crystal, symmetry, method, remark, shortest Ca nearest-neighbour distance [Å], d_max from Ca to its first coordination shell [Å]
monoclinic CaFeOTe, P2₁/m, DFT (r2SCAN), -, 2.320, 2.320
Ca2Si3O8, C2/m, hybrid DFT (HSE06), -, 2.244, 2.462
monoclinic Ca₄FeNi₂C₅, C2/m, DFT-PBEsol, not the ground state, 2.516, 3.156